DFT results

Within r2SCAN+rVV10, GeAs (space group R3m) is found to have a germanium phonon band centre of 190 cm-1 and an arsenic phonon band centre of 168 cm-1. Within r2SCAN+U, MgFeCr4O8 (magnesium iron chromium oxide) (space group Cm) (temp. 600 K) is found to have a third-order force as a percentage of the second-order force for classical thermal displacements of 21, a four-phonon share of heat-carrying phonon scattering in per cent of 15 and a percent of lattice heat conduction due to interband phonon tunneling of 5. Within r2SCAN meta-GGA, CeOs4B4 (cerium osmium boride) (space group P42/n) (temp. 300 K) is found to have a phonon thermal conductivity along the a axis of 12 W m-1 K-1, a κ_L along b of 12 W m-1 K-1 and a κ_L along c of 24 W m-1 K-1. Within r2SCAN+rVV10, ZrSn2Se4 (zirconium tin selenide) (space group Pbam) (temp. 300 K) is found to have a median speed of the phonons responsible for heat conduction along the easiest heat-flow direction of 1.7 km s⁻¹ and a κ-weighted median phonon lifetime for transport along the most conductive direction of 4.3 ps. Within r2SCAN meta-GGA, NaAs (sodium arsenide) (space group P212121) is found to have a maximum longitudinal piezoelectric modulus e of 0.01 C/m², a magnitude of the hydrostatic piezoelectric strain constant of 0.0 pC/N, a maximum k_t² of 0.0 %, a maximum e_31,f of 0.24 C/m² and a highest piezoelectric harvester figure of merit of 0.55 GPa. CuTaS3 (copper tantalum sulfide) (space group Pnma) was studied in r2SCAN meta-GGA, where its phonon cutoff frequency equals 433 cm-1, its highest longitudinal-optic mode frequency at the Brillouin zone centre equals 433 cm-1, its average phonon frequency equals 224 cm-1, its Θ_D from the first moment of the phonon DOS equals 430 K, its max. phononic bandgap width equals 31 cm-1 and its vibrational energy at 0 K equals 41.7 meV/atom. Within r2SCAN meta-GGA, Zn2VN3 (space group Cmc21) is found to have a refractive index for light polarized along the a axis of 2.914, a n_b of 2.779 and a n_c of 2.830. CrSiTe3 (space group R-3) (temp. 600 K) was studied in r2SCAN+rVV10, where its third-order force as a percentage of the second-order force for classical thermal displacements equals 24, its four-phonon share of heat-carrying phonon scattering in per cent equals 10 and its percent of lattice heat conduction due to interband phonon tunneling equals 2.